{"compound": "initially bare Rh(100), after adsorbing 10.5 S per nm²", "system": "1.15 nm² cell", "method": "r2SCAN+rVV10", "remark": "a rebuilt layer, which a real surface needn't reach; its electronic state is in doubt; r2SCAN+rVV10's magnetism here may be an artefact", "mean Bader charge of lifted surface Rh bonded to 4 S from the added atoms, before modification [e]": -0.04, "final mean Bader charge on lifted surface Rh with 4 bonds to added S [e]": 0.37, "avg. d(Rh–Rh) of intact backbonds before modification (lifted surface Rh bound to 4 added S) [Å]": 2.678, "Rh–Rh distance following modification, averaged over the intact back bonds of a lifted surface Rh carrying 4 added S [Å]": 2.899}
{"compound": "In3AlAs4", "space_group": "P-43m", "system": "Pd on Al's site, an ordered alloy", "method": "DD-RSH-CAM", "shortest Pd–As bond length, q = -2 [Å]": 2.46, "Δr(Pd) from the lattice site, q = -2 [Å]": 0.02}
{"compound": "diamond-cubic germanium", "space_group": "Fd-3m", "system": "nitrogen–fluorine complex (N_Ge–F_i), at the measured lattice, charge 0, C1 but nearly Cs symmetry, local vibrational mode: the highest of 4, mainly a stretch of Ge-F", "method": "r2SCAN", "remark": "the structure may be metastable in r2SCAN", "harmonic wavenumber shift Δν for ¹⁵N-for-¹⁴N substitution at the defect's nitrogen atom [cm-1]": -2.0}
{"compound": "I-substituted ZnSe (F-43m, Se-site dopant fraction 6.25%, dopant concentration 1.4×10²¹ cm⁻³)", "system": "periodic array of neutral dopants, at the undoped r2SCAN lattice, no spin-orbit coupling", "method": "LAK on r2SCAN geometries", "remark": "not checked against measurements", "VBM shift upon doping, with host-core alignment [eV]": -0.079, "unfolded spectral weight of the valence band maximum [%]": 96, "percentage contribution of iodine to the valence band maximum (VBM) [%]": 3.2, "doping-induced conduction band edge shift (aligned at the host cores) [eV]": -0.026, "Bloch spectral weight of the CB edge [%]": 96, "iodine character of the conduction band edge [%]": 1.7}
{"compound": "amorphous Ga-Zn oxide (Ga:Zn = 5:1)", "system": "Ga atom (bonded to 4 O; 3.99 Å from the defect) at an O vacancy (charge +2; the missing O was bonded to 3 Ga; nearest metals Ga at 1.9 Å, Ga at 2.2 Å, Ga at 2.3 Å, Ga at 3.0 Å and Ga at 3.5 Å)", "method": "r2SCAN", "remark": "not checked against measurements; a learned potential made the glass; without the cell's charged background, about 0.2 eV higher per unit of positive charge; with the core hole its sign may differ", "Ga 1s binding energy shift in the initial-state approximation, relative to the Ga mean in the pristine film [eV]": 0.14, "ΔEB(Ga 1s, initial state) with respect to the same site in the defect-free cell [eV]": 0.41}
{"compound": "C_Se–V_Se complex with both defects in the same Se plane of free-standing monolayer 2H-MoSe2", "method": "dielectric-dependent range-separated hybrid r2SCAN", "remark": "such values missed their lab check", "(0/+) defect level above the top of the valence band [eV]": 0.16, "(0/+) defect level below the bottom of the conduction band [eV]": 2.27, "CTL (+1/0) w.r.t. vacuum [eV]": -5.82, "(-/0) defect level above the top of the valence band [eV]": 1.40, "(-/0) defect level below the bottom of the conduction band [eV]": 1.04, "CTL (0/-1) w.r.t. vacuum [eV]": -4.59}
{"compound": "Ga-Zn-O in the amorphous phase (Ga:Zn at. ratio 1:5)", "system": "Ga atom (neighbours O at 1.82, 1.86 and 1.93 Å; nearest metal Zn at 2.57 Å; 1.89 Å from the defect) with the most spin in its sphere at an O vacancy holding one H (charge 0; as H on metal; the missing O was bonded to 1 Ga and 2 Zn; nearest metals Zn at 1.6 Å, Ga at 1.9 Å, Zn at 1.9 Å, Zn at 3.1 Å and Zn at 3.5 Å)", "method": "HSE06 on r2SCAN geometries", "remark": "not checked against measurements; a learned potential made the glass; it may ionize in a larger cell; this method's Ga and In couplings were 30 to 70% too small in two measured radicals; the isotropic part lacks core polarization; this form is never the stable one in HSE06", "A_iso(⁶⁹Ga) [MHz]": 2162, "⁶⁹Ga principal HFCC (smallest in magnitude) [MHz]": 2082, "⁶⁹Ga hyperfine tensor eigenvalue of second-largest magnitude [MHz]": 2085, "largest-magnitude ⁶⁹Ga A-tensor principal component [MHz]": 2320}
{"compound": "zinc-blende gallium arsenide", "space_group": "F-43m", "system": "gallium–zinc complex (Ga_As–Zn_Ga), charge 0, spin 1/2, about Cs symmetry, nucleus: As with 4 Ga at 2.45 to 2.46 Å, 8.03 Å from the atom with the most spin, mean of 2 alike", "method": "PBEsol on HSE06 geometries", "remark": "probably depends on the cell's size", "integrated spin magnetization in the atom's Voronoi volume [electrons]": 0.022}
{"compound": "gas-phase protolysis transition state [RuF5···(CH3)3CNH2]‡ leading to Ru((CH3)3CNH)F4 + HF", "system": "quartet path", "method": "ωB97X-D3(BJ)", "breaking ruthenium–fluorine bond distance [Å]": 2.19, "order of the breaking ruthenium-fluorine bond from Mayer analysis": 0.37, "breaking hydrogen–nitrogen bond distance [Å]": 1.71, "order of the breaking hydrogen-nitrogen bond from Mayer analysis": 0.12, "interatomic distance R(Ru-N) of the incipient bond [Å]": 1.94, "Mayer bond order of the forming Ru-N bond": 0.96}
{"compound": "amorphous In-Ga-Zn oxide (In:Ga:Zn = 3:1:1)", "system": "Ga atom (with a share of the trapped electrons; neighbours O at 1.86, 1.90 and 1.92 Å; nearest metal In at 2.66 Å; 1.82 Å from the defect) at an O vacancy (charge 0; the missing O was bonded to 2 In and 1 Ga; nearest metals In at 1.4 Å, Ga at 1.8 Å, In at 2.9 Å, In at 3.3 Å and Zn at 3.5 Å)", "method": "r2SCAN", "remark": "such values missed their lab check; a learned potential made the glass; includes a lasting rearrangement of the glass; the sign means little, as η is near 1", "C_Q(⁷¹Ga) [MHz]": 9.6, "quadrupolar asymmetry": 0.93}
{"compound": "hydroxylated α-Al2O3(0001) surface (15.3 bridging OH nm⁻²)", "system": "reaction O-AlEt2* + H2O2 → O-AlEt(OEt)* + H2O (oxidant's insertion; following O-H* + AlEt3 → O-AlEt2* + C2H6; the grafted Al is bonded to one O and one OH of the surface), 1.37 nm² cell", "method": "ωB97M-V//r2SCAN+rVV10", "remark": "not checked against measurements", "Ea from the adsorbed state [eV]": 0.76, "transition-state energy relative to the separated reactants [eV]": -0.02, "reverse reaction barrier relative to the adsorbed product state [eV]": 4.91, "ΔE‡_overall, largest rise from any state to a subsequent one, desorption step included [eV]": 0.76}
{"compound": "tungsten", "space_group": "Im-3m", "system": "ordered alloy with Sc on 1 of 16 W sites, neutral W15Sc cell of symmetry Pm-3m, in tension along [100], other stresses relaxed", "method": "RPBE", "true tensile stress at 1% strain [GPa]": 3.46, "true tensile stress at 2.5% strain [GPa]": 8.25, "true tensile stress at 5% strain [GPa]": 15.2, "true tensile stress at 7.5% strain [GPa]": 20.2, "true tensile stress at 10% strain [GPa]": 23.6, "true tensile stress at 12.5% strain [GPa]": 26.0}